Computed values

Task: estimate the PBEsol+D3 result for C₉H₇N₃OSe (#2) (remark: doubtful).
Answer: CBM effective mass 4.82 mₑ

Q: What does LDA give for BrCs₂N₃ (#127) (remark: doubtful)?
A: The CBM effective mass is 0.67 mₑ.

Task: estimate the PBEsol result for Cl₆GaY (#148) (using the BiGaCl₆ cell parameters).
Answer: CBM effective mass 0.95 mₑ

Task: estimate the LAK result for BaLiS₃Y (#11).
Answer: CBM effective mass 0.50 mₑ

Task: estimate the PBEsol result for Au₂CdGeS₄ (#31) ((100)-plane biaxial strain: -0.8%).
Answer: CBM effective mass 0.47 mₑ

Task: estimate the LDA result for Ba₂Bi₂O₅ (#14) (+0.75% [010] uniaxial strain).
Answer: CBM effective mass 0.56 mₑ

Q: What does HLE17 give for zinc-blende beryllium telluride ((111)-plane biaxial strain: -0.8%)?
A: The CBM effective mass is 0.41 mₑ.

Q: What does r²SCAN give for Ag₂Br₄KRb₅ (#12)?
A: The CBM effective mass is 0.69 mₑ.

Task: estimate the r²SCAN result for SrS3 (Aea2) (+1.2% biaxial strain in the (001) plane) (remark: doubtful: two programs disagree under PBEsol).
Answer: CBM effective mass 0.89 mₑ

Q: What does r²SCAN give for MgB4 (Pnma) (+2.4% biaxial strain in the (001) plane)?
A: The CBM effective mass is 0.44 mₑ.

Task: estimate the WC result for PbSeTeZn (#156).
Answer: CBM effective mass 0.38 mₑ

Q: What does r²SCAN+D3(BJ) give for C₁₀H₈N₂ (#14) (pressurized to 4.5 GPa)?
A: The CBM effective mass is 3.17 mₑ.

Task: estimate the PBEsol+U result for F₅GaNi (#71).
Answer: CBM effective mass 1.21 mₑ

Task: estimate the PBEsol result for ScCa2TaO6 (Fm-3m) (on the lattice of ScPb2TaO6).
Answer: CBM effective mass 0.55 mₑ

Task: estimate the rev-vdW-DF2 result for SeS (selenium monosulfide) (#1) ((001)-plane biaxial strain: +1%) (remark: doubtful: it relaxed to a cell whose proportions differ from the given one's by over 8%).
Answer: CBM effective mass 0.28 mₑ

Q: What does r²SCAN give for SiN2 (Pa-3) (+2.4% biaxial strain in the (001) plane, other dimensions held)?
A: The CBM effective mass is 0.60 mₑ.

Q: What does rev-vdW-DF2 give for CaPbF₆ (calcium hexafluoroplumbate(IV)) (#148)?
A: The CBM effective mass is 0.63 mₑ.

Task: estimate the TASK result for Ga₂SeTe (#186).
Answer: CBM effective mass 0.34 mₑ

Q: What does PBEsol give for β-iron disilicide ((010)-plane biaxial strain: -3%) (remark: doubtful: two programs disagree under PBEsol)?
A: The CBM effective mass is 4.05 mₑ.

Q: What does r²SCAN give for C₆Si₅Sn (#146) (-3% [0001] uniaxial strain)?
A: The CBM effective mass is 0.33 mₑ.

Task: estimate the rSCAN result for Ba3Ti2O7 (Imm2).
Answer: CBM effective mass 0.93 mₑ

Q: What does PBEsol give for Ba3RhC3N3 (P63/m)?
A: The CBM effective mass is 0.72 mₑ.

Task: estimate the PBEsol result for KAuCl₄ (potassium gold(III) chloride) (#14) (+2.4% [010] uniaxial strain, lateral dimensions fixed).
Answer: CBM effective mass 0.93 mₑ

Q: What does TPSS give for Pb₅SeSnTe₅ (#8) (remark: doubtful)?
A: The CBM effective mass is 0.14 mₑ.